a Ba₂ZnNAs(010) slab [P2₁/m] (8.3 Å thick film) was studied in DFT (PBEsol), where its ionization energy equals 2.9 eV.